Task: estimate the ωB97X-D3(BJ) result for the MoO2Cl2 + AlH(CH3)2 → MoH(O)2Cl + Al(CH3)2Cl ligand-exchange transition state in the gas phase (singlet path).
Answer: length of the breaking Mo–Cl bond 2.36 angstrom, Mayer bond order for the Mo-Cl bond being cleaved 0.98, length of the breaking Al–H bond 3.27 angstrom, Mayer bond order for the Al-H bond being cleaved 0.00, Mo···H separation in the nascent bond 1.67 angstrom and Mayer bond order (MBO) of the Mo–H bond being formed 0.91

Task: estimate the ωB97X-D3(BJ) result for the vapor-phase ligand metathesis of MoCl4 with SiH2Cl2 giving MoHCl3 and SiHCl3.
Answer: Mo–Cl bond distance (reacting bond, first reactant) 2.22 angstrom, MBO(Mo–Cl) for the reacting bond in the first reactant 1.12, q(Mo) (Hirshfeld, reactant 1) 0.61 e, bond distance d(Si–H) (reactant 2, reacting bond) 1.47 angstrom, Si–H Mayer bond order in the second reactant (reacting bond) 0.94 and Hirshfeld atomic charge q(Si) in the second reactant 0.35 e

Q: What does ωB97X-D3(BJ) give for the transition state of the gas-phase abstraction MoO2Cl2 + H → MoO2Cl + HCl (doublet path)?
A: The length of the breaking Mo–Cl bond is 2.29 angstrom, the Mayer bond order for the Mo-Cl bond being cleaved is 0.94, the H···Cl separation in the nascent bond is 2.32 angstrom and the Mayer bond order (MBO) of the H–Cl bond being formed is 0.09.

Task: estimate the ωB97X-D3(BJ) result for the protonolysis reaction MoOCl4(g) + N2H4(g) → MoO(NH2NH)Cl3(g) + HCl(g).
Answer: Mo–Cl bond distance (reacting bond, first reactant) 2.27 angstrom, MBO(Mo–Cl) for the reacting bond in the first reactant 1.09, q(Mo) (Hirshfeld, reactant 1) 0.82 e, bond distance d(H–N) (reactant 2, reacting bond) 1.02 angstrom and H–N Mayer bond order in the second reactant (reacting bond) 0.99

Task: estimate the PBE0-D3(BJ) result for gaseous MoOCl.
Answer: bond length between the central Mo atom and the ligand Cl atom 2.282 angstrom, bond length between the central Mo atom and the ligand O atom 1.661 angstrom, IAO atomic charge at the Mo centre 0.96 e and Bader atomic charge at the Mo centre 1.43 e

Task: estimate the ωB97X-D3(BJ) result for gaseous MoCl2Br2⁻ (quartet, anion of: dibromodichloromolybdenum).
Answer: central atom–ligand distance d(Mo–Cl) 2.295 angstrom, central atom–ligand distance d(Mo–Br) 2.508 angstrom, angle between two Mo–Br bonds 142 deg, angle between the Mo–Br and Mo–Cl bonds 100 deg and angle between two Mo–Cl bonds 115 deg

Q: What does ωB97X-D3(BJ) give for the product complex of the gas-phase ligand exchange MoCl5 + Zn(C2H5)2 → Mo(C2H5)Cl4 + Zn(C2H5)Cl (doublet)?
A: The length of the Mo–Cl bond that is cleaved in the reaction is 2.52 angstrom, the Mayer bond order of the Mo–Cl bond broken in the reaction is 0.70, the length of the Zn–C bond that is cleaved in the reaction is 4.24 angstrom, the Mayer bond order of the Zn–C bond broken in the reaction is 0.00, the r_Mo–C (bond formed during the reaction) is 2.13 angstrom and the Mo-C MBO (bond formed on reaction) is 0.99.

Q: What does ωB97X-D3(BJ) give for the transition state for the gas-phase protolysis reaction MoCl5 + HI → MoCl4I + HCl (doublet path)?
A: The length of the breaking Mo–Cl bond is 2.49 angstrom, the Mayer bond order for the Mo-Cl bond being cleaved is 0.71, the length of the breaking H–I bond is 1.79 angstrom, the Mayer bond order for the H-I bond being cleaved is 0.59, the Mo···I separation in the nascent bond is 2.89 angstrom and the Mayer bond order (MBO) of the Mo–I bond being formed is 0.65.

Task: estimate the PBE0-D3(BJ) result for gaseous MoCl4.
Answer: Mo-L bond length (L bound through Cl) 2.228 angstrom, IAO atomic charge at the Mo centre 1.14 e and Bader partial charge on the Mo centre 1.87 e

Q: What does ωB97X-D3(BJ) give for gaseous MoCl2(OMe)⁺ (triplet, cation of: dichloro(methoxo)molybdenum)?
A: The central atom–ligand distance d(Mo–Cl) is 2.185 angstrom, the Mo–O interatomic distance is 1.741 angstrom, the angle between two Mo–Cl bonds is 113 deg and the angle between the Mo–Cl and Mo–O bonds is 123 deg.

Q: What does ωB97X-V give for an intermediate of the gas-phase ligand exchange MoOCl4 + AlH3 → MoH(O)Cl3 + AlH2Cl (singlet, with both the old and the new bonds)?
A: The length of the Mo–Cl bond that is cleaved in the reaction is 2.68 angstrom, the Mayer bond order of the Mo–Cl bond broken in the reaction is 0.50, the length of the Al–H bond that is cleaved in the reaction is 1.84 angstrom, the Mayer bond order of the Al–H bond broken in the reaction is 0.24, the r_Mo–H (bond formed during the reaction) is 1.75 angstrom and the Mo-H MBO (bond formed on reaction) is 0.67.

Task: estimate the ωB97X-D3(BJ) result for gaseous MoCl(CO)3⁻ (singlet, anion of: tricarbonylchloromolybdenum).
Answer: Mo–Cl interatomic distance 2.401 angstrom, central atom–ligand distance d(Mo–C) 1.902 angstrom, angle between two Mo–C bonds 84 deg and angle between the Mo–C and Mo–Cl bonds 130 deg

Task: estimate the ωB97X-D3(BJ) result for the transition state for the abstraction channel leading to MoO2Cl + CH3Cl in the gas-phase reaction of MoO2Cl2 with CH3 (doublet path).
Answer: length of the breaking Mo–Cl bond 2.25 angstrom, Mayer bond order for the Mo-Cl bond being cleaved 0.91, C···Cl separation in the nascent bond 2.26 angstrom and Mayer bond order (MBO) of the C–Cl bond being formed 0.38

Q: What does ωB97X-D3(BJ) give for the transition state of the gas-phase ligand exchange MoCl5 + BH3 → MoHCl4 + BH2Cl (doublet path, step 2 of 2)?
A: The length of the Mo–Cl bond that is cleaved in the reaction is 2.90 angstrom, the Mayer bond order of the Mo–Cl bond broken in the reaction is 0.28, the length of the B–H bond that is cleaved in the reaction is 2.26 angstrom, the Mayer bond order of the B–H bond broken in the reaction is 0.04, the r_Mo–H (bond formed during the reaction) is 1.64 angstrom and the Mo-H MBO (bond formed on reaction) is 0.88.

Q: What does ωB97X-D3(BJ) give for the reactant-side complex (gas-phase ligand exchange, MoCl4 + AlH(CH3)2 → MoHCl3 + Al(CH3)2Cl) (triplet)?
A: The length of the Mo–Cl bond that is cleaved in the reaction is 2.33 angstrom, the Mayer bond order of the Mo–Cl bond broken in the reaction is 0.79, the length of the Al–H bond that is cleaved in the reaction is 1.58 angstrom, the Mayer bond order of the Al–H bond broken in the reaction is 0.96, the r_Mo–H (bond formed during the reaction) is 3.55 angstrom and the Mo-H MBO (bond formed on reaction) is 0.00.

Q: What does ωB97X-D3(BJ) give for the reactant complex of the gas-phase protolysis MoCl5 + (CH3)3CNH2 → Mo((CH3)3CNH)Cl4 + HCl (doublet)?
A: The length of the Mo–Cl bond that is cleaved in the reaction is 2.27 angstrom, the Mayer bond order of the Mo–Cl bond broken in the reaction is 1.13, the length of the H–N bond that is cleaved in the reaction is 1.02 angstrom, the Mayer bond order of the H–N bond broken in the reaction is 0.95, the r_Mo–N (bond formed during the reaction) is 2.29 angstrom and the Mo-N MBO (bond formed on reaction) is 0.44.

Q: What does ωB97X-D3(BJ) give for gaseous MoCl2(NMe2) (name: dichloro(dimethylamido)molybdenum)?
A: The central atom–ligand distance d(Mo–Cl) is 2.288 angstrom, the Mo–N interatomic distance is 1.877 angstrom, the angle between two Mo–Cl bonds is 129 deg, the narrowest Cl–Mo–N angle is 115 deg and the maximum Cl–Mo–N valence angle is 116 deg.